When the initial uptake of MoO2Cl2 after the inhibitor 3-hexyne (100 Pa; a layer with a one-molecule gap in each cell wherever it stays) on bare Mo(110) versus amorphous TiO2 with 4.1 OH per nm² (precursor at 10 Pa) is calculated with transition-state theory on rev-vdW-DF2//r2SCAN+rVV10 (no better than guessing on published processes) (remark: this method missed its lab check on sticking probabilities; first steps on ideal surfaces, not a film's selectivity; one patch of a glass that a learned potential made; this approach missed its lab check on selectivity; uptake on Mo(110) may be too high; uptake on TiO2 is rough), the orders of magnitude by which uptake on Mo(110) is faster than on TiO2 at 250 °C is 0.0, the orders of magnitude by which uptake on Mo(110) is faster than on TiO2 at 400 °C is 0.4 and the orders of magnitude by which uptake on Mo(110) is faster than on TiO2 at 550 °C is 1.1.